- PbSnTe2 (Amm2, #38), freestanding sheet, thickness of 2 layers: LDA (remark: doubtful) conduction band minimum below the vacuum level 3.5 eV